First-principles data

* In2SbAs [I-42d]: RPBE+D3 (remark: doubtful: it includes the strain energy of another functional's geometry) energy of mixing from InSb and InAs in the I-4m2 structure -0.712 meV/atom
* In4Sb3As [I-42m]: PET-MAD-S 1.6 (machine-learned potential) (remark: doubtful: the cell and its end members may not have kept one structure) energy of mixing from InSb and InAs in the I-4m2 structure 2.148 meV/atom